Computed values

HSE06+D3(BJ) gives triclinic C₁₇H₂₂B₁₀ (P1̄) a computed smallest direct gap of 2.748 eV.